According to PBE+D3(BJ), a sheet of Bi$_2$BrICl$_4$ (remark: doubtful: it includes the strain energy of another functional's geometry) has a mixing energy relative to isostructural Bi$_2$BrI$_5$ and Bi$_2$BrCl$_5$ sheets of 2.510 meV atom⁻¹.